Simulation summary

Compound & Case & Theory & Remark & ε(+3/+2) − E$_{VBM}$, Al$_{0.25}$Ga$_{0.75}$N [eV] \\
\hline
near-interface V_N, Si$_{3}$N$_{4}$ on the polar faces of Al$_{0.25}$Ga$_{0.75}$N & 3.3 Å deep in Al$_{0.25}$Ga$_{0.75}$N from interface 2, the N-polar (000$\bar{1}$) face of Al$_{0.25}$Ga$_{0.75}$N in contact with Si$_{3}$N$_{4}$, coordinated by 1 Al and 3 Ga & TASK & one site in one model; a metastable level in HSE06; not converged with the cell's size; the same calculation in HSE06 missed its lab check & 0.33 \\